compound, space group, system, method, remark, nuclear quadrupole coupling constant (NQCC) of gallium-69 [MHz], integrated spin magnetization in the atom's Voronoi volume [electrons]
wurtzite GaN, P63mc, "P on N's site next to interstitial F, charge 0, spin 1/2, about Cs symmetry, nucleus: Ga with 4 N at 1.96 to 2.01 Å and 1 F at 2.08 Å, 3.75 Å from the atom with the most spin, mean of 2 alike", PBEsol on HSE06 geometries, this charge is never the stable one, -5.25, 0.000
beta-gallia, -, "N_O-V_Ga, charge -1, spin 1/2, on the Ga site with 4 O at a mean 1.84 Å and the O site with 3 Ga at a mean 1.87 Å, about C1 symmetry, nucleus: Ga with 6 O at 1.89 to 2.14 Å, 4.28 Å from the atom with the most spin", PBEsol on HSE06 geometries, this charge is never the stable one, 25.3, 0.002
IGZO (InGaZnO4), "P2/m, #10", "Ga_Zn-V_In, Ga and Zn ordered in rows, charge -1, spin 1/2, on the In site with 6 O at a mean 2.19 Å, about Cs symmetry, nucleus: Ga with 5 O at 1.85 to 2.17 Å, 4.63 Å from the atom with the most spin, mean of 2 alike", PBEsol on HSE06 geometries, -, -15.7, 0.000